First-principles data

At the r2SCAN+rVV10 level, the reaction Hf-O + HBr → Hf-Br + H-O of one molecule with one Hf-O bond in amorphous-phase Hf2Si2O5N2 (at one 2.02 Å bond picked for a low transition state, with the attacked Hf bonded to 3 O and 2 N, and the leaving O to 1 Si and 1 Hf at an angle of 104° to the bond) (remark: a learned potential made the glass; the attacked bond doesn't fully break) shows a zero-point correction to the transition-state energy (relative to the free gas and the empty glass) of 0.02 eV and a zero-point correction to the reaction energy (from the free gas and the empty glass) of 0.14 eV.

At the PBEsol on r2SCAN geometries level, interstitial In in TiB2 in P6/mmm (remark: not checked against measurements; may not be converged with the cell's size; it pushes an atom of B off its site) shows a solution energy (against bulk In) of 13.35 eV.

According to r2SCAN+rVV10, the band of the Mo-N stretch of N bonded to two C and Mo (3 modes per cell) at the reacting site before the step O-Mo(NMe2)3* → O-MoH(NMe2)2* + MeN=CH2 (earlier: Mo(NMe2)4 binds at O-H and loses NMe2 as HNMe2) on α-cristobalite SiO2(101) slab bearing 4.9 single silanols (≡Si-OH) per square nanometer of surface (simulation cell of 1.6 nm²) (remark: such values missed their lab check in r2SCAN+rVV10; less sure, as it couples to atoms that were held) has a harmonic wavenumber of the band's lowest mode of 537 cm-1, a harmonic wavenumber of the band's highest mode of 585 cm-1, a harmonic wavenumber (as seen by a field normal to the surface) of 558 cm-1 and a harmonic wavenumber (as seen by a field parallel to the surface) of 546 cm-1.

At the rev-vdW-DF2//r2SCAN+rVV10 level, the etch step (*Si)SiF3 + Br(g) → *Si• + SiBrF3(g) (Br• breaking the last Si-Si back bond; once the site has reacted with 2 F2) on mono-F-terminated Si(110), one F per top-layer Si (cell area 1.25 nm²) (remark: r2SCAN+rVV10 missed its lab check on barriers; a lower path may exist; semilocal DFT tends to lower or remove radicals' barriers; without the halogen atom's spin-orbit coupling) shows a transition-state energy (relative to the separated reactants) of 0.14 eV.

According to PBEsol ΔSCF on r2SCAN+rVV10 geometries, a C atom (in C5H7O2; bonded to O and 2 C; one of 2 alike) of reacted acetylacetone (enol) (split into C5H7O2 (on In) and H (on O)) on fluorinated bixbyite In2O3(111), with 3.4 bridging F per nm² (coverage 0.56 per nm²) (remark: not checked against measurements; other products may be lower) has a core-level C 1s binding-energy shift (relative to C bonded to O and 2 C in gaseous Hacac, C-O 1.25 Å, C-C 1.43 to 1.50 Å) of -0.61 eV.

At the ωB97M-V//ωB97X-D3(BJ) level, the gas-phase abstraction Ta(CH3)3Cl2 + GeH3 → Ta(CH3)3Cl + GeH3Cl (remark: this method missed its lab check on activation energies; a structure keeps a stray imaginary mode; strong spin-orbit coupling is left out) shows an activation enthalpy at 298 K (from separated reactants, doublet path) of 16.2 kJ/mol.

According to HSE06, Ti at the B position in BN in F-43m (total spin moment of 1 μB in the 0 charge state and 2 μB in the -1 charge state) (remark: such values missed their lab check) has a relaxation energy (charge 0, from the geometry of charge -1) of 0.47 eV, a Huang Rhys factor (charge 0, from the geometry of charge -1) of 3.8, an effective phonon energy (charge 0, along the 0/-1 configuration coordinate) of 110 meV, a relaxation energy (charge -1, from the geometry of charge 0) of 0.47 eV, a Huang Rhys factor (charge -1, from the geometry of charge 0) of 3.8 and an effective phonon energy (charge -1, along the 0/-1 configuration coordinate) of 110 meV.

According to r2SCAN ΔSCF on r2SCAN+rVV10 geometries, an F atom (bonded to Mo; one of 3 alike) of intact adsorbed MoF6 on F/a-HfO2 at 6.7 F atoms nm⁻² (adsorption density 0.84 nm⁻²) (remark: not checked against measurements; one small patch, and a learned potential made the glass; the surface is metastable, as it has a lower form; a bond of the surface opens) has an initial-state part of the F 1s shift (relative to F bonded to Mo in gaseous MoF6) of -1.10 eV.

At the r2SCAN+rVV10 level, the etch reaction MgO(s) + 2 HCl(g) + THF(g) → MgCl2(THF)(g) + H2O(g) of MgO in its bulk form in Fm-3m shows an overall reaction energy per atom removed of 0.16 eV.

At the optB88-vdW//rev-vdW-DF2 level, HCl adspecies on the Al termination of Ni2Al3(10-11) (remark: the same calculation in rev-vdW-DF2 missed its lab check; some starts fell apart, so it may be short-lived) shows an adsorption energy (negative if bound) of -0.29 eV.

According to r2SCAN+rVV10, a shorted capacitor of polar (Pca21) Hf0.5Zr0.5O2 (001) on Ti-ended TiN(111) and under Ta-ended TaN(111) (8 cation planes thick, ordered alloy, rock-salt TiN and rock-salt TaN strained to fit the film, abrupt single-domain model, polarization counted from cubic fluorite, polarized away from the top interface, at the interface that the polarization points away from) (remark: not checked against measurements; an electrode reconstructed; the film became distorted at an interface) has a distance from the film's outermost cations to the electrode's first plane of 2.78 Å, a buckling of the electrode's first plane of 0.10 Å, a Bader charge of the nearer half of the electrode of 4.97 e/nm², a mean Bader charge of the film's outermost O of -1.35 e and a greatest height of the film's O beyond its outermost cations of 1.56 Å.

According to r2SCAN with HSE06 band edges, Pd at the Ga position in luzonite Ga0.75Al0.25As in P-43m (ordered alloy, under the most favorable growth conditions for the defect, Δμ_Pd = -0.75 eV and Δμ_Ga = -0.76 eV relative to the elemental phases) (remark: not checked against measurements) has a formation energy with Fermi level at valence band top (charge +1) of 1.86 eV, a formation energy with Fermi level at valence band top (charge 0) of 2.19 eV, a formation energy with Fermi level at valence band top (charge -1) of 2.88 eV, a formation energy with Fermi level at valence band top (charge -2) of 4.06 eV, a formation energy with Fermi level at valence band top (charge -3) of 5.88 eV and a formation energy with Fermi level in mid gap of 2.05 eV.

According to LC-ωPBE-D3(BJ)/SMD//B3LYP-D4 with no outer waters and a literature proton hydration energy, the electrode reaction [CeF3(H2O)5]⁺ + e⁻ ⇄ [CeF3(H2O)4] + H2O (aqueous) (remark: the same calculation in ωB97M-V/SMD missed its lab check; the method's mean absolute error on like measurements is 0.44 V) has a standard reduction potential vs SHE of 1.41 V.

At the PBEsol on rescaled r2SCAN geometries level, an isolated [111] nanowire with a diameter of 0.63 nm, made of TiN in Fm-3m (Ti12N12 per period, 24 atoms in total) shows a density of states at the Fermi level of 0.410 states/(eV atom).

According to PBE0-D3(BJ)//ωB97X-D3(BJ), the gas-phase dissociation MnCp(CO)(NCMe) → MnCp(CO) + MeCN (NCMe: acetonitrile) (remark: not checked against measurements; a ground state's spin is unsure) has a bond dissociation energy at 0 K of 0.55 eV.

According to r2SCAN+rVV10, the reaction OH* + MeOH → OMe* + H2O (surface group's replacement) on hydroxylated β-Ga2O3(010), with 5.8 terminal OH and 5.8 bridging OH per nm² (1.37 nm² cell) has a zero-point correction to the activation barrier (from the adsorbed state) of -0.11 eV, a zero-point correction to the transition-state energy (relative to the separated reactants) of -0.03 eV, a zero-point correction to the adsorption energy before reaction of 0.08 eV and a zero-point correction to the reaction energy (from the separated reactants to the separated products) of -0.05 eV.